Computed values

According to DFT (PBEsol), AlSc₂N₃(010) surface (C2/c, No. 15) (film 4.6 angstroms in thickness) has a workfunction of 3.55 eV.

At the DFT (r2SCAN) level, PbK₂PCl(100) surface (Cmmm, No. 65) (film 6.5 angstroms in thickness) shows a workfunction of 2.46 eV.